Task: estimate the ωB97X-D3(BJ) result for gaseous ZnCl(dmp)⁺ (doublet, cation of: chloro(3-dimethylaminopropyl)zinc).
Answer: d(Zn–Cl) 2.076 Å, center–ligand internuclear distance R(Zn–C) 2.313 Å, d(Zn–N) 1.989 Å, carbon–zinc–chlorine angle 119 degrees, carbon–zinc–nitrogen angle 87 degrees and chlorine–zinc–nitrogen angle 154 degrees

Q: What does ωB97X-D3(BJ) give for gaseous ZnCl(NiPr2)⁺ (doublet, cation of: chloro(diisopropylamido)zinc)?
A: The d(Zn–Cl) is 2.054 Å, the d(Zn–N) is 1.906 Å and the chlorine–zinc–nitrogen angle is 180 degrees.

Q: What does ωB97X-D3(BJ) give for the transition state of the gas-phase abstraction ZnCl2 + H → ZnCl + HCl (doublet path)?
A: The distance between the Zn and Cl atoms of the bond being broken is 2.58 Å, the MBO(Zn–Cl) for the breaking bond is 0.45, the incipient H–Cl bond distance is 1.56 Å and the H–Cl Mayer bond order (forming bond) is 0.47.

Q: What does PBE0-D3(BJ) give for gaseous ZnCl(Me-amd) (Me-amd: N,N'-dimethylacetamidinato)?
A: The Zn-Cl internuclear separation (center-ligand) is 2.107 Å, the closest Zn-N separation between the central atom and its ligands is 1.993 Å, the maximum Zn-N distance between the central atom and its ligands is 1.998 Å, the IAO charge on the central Zn is 1.37 e and the atoms-in-molecules (AIM) charge of the central Zn atom is 1.16 e.

Q: What does ωB97X-D3(BJ) give for the homogeneous gas reaction ZnCl2 + SiF2 → Zn(SiClF2)Cl (bond insertion)?
A: The d(Zn–Cl) of the broken bond in the product is 3.63 Å, the Zn-Cl Mayer BO (cleaved bond, product) is 0.04, the length of the newly formed Zn–Si bond in the product is 2.33 Å, the Mayer bond index for the Zn-Si bond formed in the product is 0.91, the length of the newly formed Si–Cl bond in the product is 2.04 Å and the Mayer bond index for the Si-Cl bond formed in the product is 1.20.

Task: estimate the ωB97X-D3(BJ) result for gaseous ZnCl2(NMe3) (name: dichloro(trimethylamine)zinc).
Answer: center–ligand internuclear distance R(Zn–Cl) 2.146 Å, d(Zn–N) 2.102 Å, θ_Cl-Zn-Cl 143 degrees, minimum Cl-Zn-N angle 106 degrees and widest angle at zinc between Zn–Cl and Zn–N bonds 110 degrees

Q: What does ωB97X-D3(BJ) give for the transition state of the gas-phase ligand metathesis of BCl3 with Zn(C2H5)2 yielding BCl2CH2CH3 and Zn(C2H5)Cl (singlet PES)?
A: The incipient Zn–Cl bond distance is 2.77 Å and the Zn–Cl Mayer bond order (forming bond) is 0.14.

Q: What does PBE0-D3(BJ) give for gaseous ZnCl?
A: The Zn-Cl internuclear separation (center-ligand) is 2.141 Å, the IAO charge on the central Zn is 0.76 e and the atoms-in-molecules (AIM) charge of the central Zn atom is 0.58 e.